DFT results

Fe$_{5}$NiGa$_{2}$ (No. 139), -2% biaxial strain in the (100) plane / r2SCAN+rVV10 / N(E) within ~0.2 eV of E$_{F}$: 0.511 states/eV per atom / spin polarization around the Fermi energy: -62.24 % / largest local magnetic moment (spin contribution): 2.644 μB / total energy per atom referenced to zero strain: 11.96 meV/atom / direction-averaged in-plane stress σ$_{ip}$ (positive for tension): -8.469 GPa
Zn$_{3}$Ir (No. 139) / LDA / N(E) within ~0.2 eV of E$_{F}$: 0.307 states/eV per atom / Fermi velocity averaged over the Fermi surface: 6.714 10⁵ m/s
V$_{2}$Ir$_{3}$Ga (No. 123) / TM / N(E) within ~0.2 eV of E$_{F}$: 0.797 states/eV per atom
Ni$_{2}$CuGa (No. 123), on the lattice of Pt2CuGa / LDA (VWN) / N(E) within ~0.2 eV of E$_{F}$: 0.364 states/eV per atom / largest local magnetic moment (spin contribution): 0.000 μB
Nb$_{3}$TiMo$_{4}$ (No. 123) / rMS-RPBEl / N(E) within ~0.2 eV of E$_{F}$: 0.925 states/eV per atom
Hf$_{2}$TiS$_{2}$Se$_{4}$ (No. 156), -4.5% biaxial strain in the (0001) plane / GGA-PBEsol / N(E) within ~0.2 eV of E$_{F}$: 0.200 states/eV per atom
CoPt3Al4 (R3), at 3 GPa / GGA-PBEsol / N(E) within ~0.2 eV of E$_{F}$: 0.596 states/eV per atom
MoAu$_{2}$Cu (No. 123) / mBEEF / N(E) within ~0.2 eV of E$_{F}$: 0.610 states/eV per atom
Ti$_{3}$NbPd$_{2}$ (No. 123) / HSE06 / N(E) within ~0.2 eV of E$_{F}$: 0.845 states/eV per atom
Y$_{2}$RuFeZn (No. 44) / TM / N(E) within ~0.2 eV of E$_{F}$: 0.710 states/eV per atom / spin polarization around the Fermi energy: -7.35 % / largest local magnetic moment (spin contribution): 2.165 μB
Rh2In2Sn (P-3m1), -3% biaxial strain in the (0001) plane / HSE06 / N(E) within ~0.2 eV of E$_{F}$: 0.306 states/eV per atom / direction-averaged in-plane stress σ$_{ip}$ (positive for tension): -7.373 GPa
BeZnPb$_{2}$P$_{2}$As$_{2}$ (No. 1) / GGA-PBEsol / N(E) within ~0.2 eV of E$_{F}$: 0.046 states/eV per atom
B2 MnPd (Pm-3m), +2.4% biaxial strain in the (001) plane / GGA-PBEsol (remark: not the ground state) / N(E) within ~0.2 eV of E$_{F}$: 0.471 states/eV per atom / spin polarization around the Fermi energy: -43.94 % / largest local magnetic moment (spin contribution): 3.975 μB / direction-averaged in-plane stress σ$_{ip}$ (positive for tension): 1.157 GPa [expt.: unstrained MnPd (CuAuI type, P4/mmm): ordered moment = 4.4 μB (for Mn, 298 K, neutron diffraction)]
TaN2F4 (P-1), +3% uniaxial strain along [001], other dimensions held / HSE12s / N(E) within ~0.2 eV of E$_{F}$: 0.672 states/eV per atom
TiTa$_{4}$ (No. 166), -2.4% biaxial strain in the (0001) plane / r2SCAN+SOC / N(E) within ~0.2 eV of E$_{F}$: 1.474 states/eV per atom / total energy per atom referenced to zero strain: 18.54 meV/atom / direction-averaged in-plane stress σ$_{ip}$ (positive for tension): -7.171 GPa
Zn$_{4}$Ag$_{4}$Ge (No. 139) / BLYP / N(E) within ~0.2 eV of E$_{F}$: 0.269 states/eV per atom